DFT results

## tetragonal P42/nmc Hf0.5Zr0.5O2 with Ce substituting 6.25% of the cations, polar-phase (111) in-plane lattice, ε∥ = +3%, this phase in its lowest-energy epitaxial orientation, single quasirandom Hf15Zr15Ce2O64 supercell
r2SCAN+rVV10 results
remark: the tetragonal cell is distorted, and is tetragonal only on average
effective coordination number around Ce: 7.1
average length of bonds to Ce: 2.294 Å
effective coordination number around Hf: 6.4
average length of bonds to Hf: 2.134 Å
effective coordination number around Zr: 6.3
average length of bonds to Zr: 2.144 Å

## Ce-substituted Pca2₁ HfO2, 6.25% of cation sites, polar-phase (001) in-plane lattice, ε∥ = 0%, this phase in its lowest-energy epitaxial orientation, single quasirandom Hf30Ce2O64 supercell
r2SCAN+rVV10 results
effective coordination number around Ce: 6.7
average length of bonds to Ce: 2.261 Å
effective coordination number around Hf: 6.8
average length of bonds to Hf: 2.134 Å
effective coordination number around O: 3.4
average length of bonds to O: 2.138 Å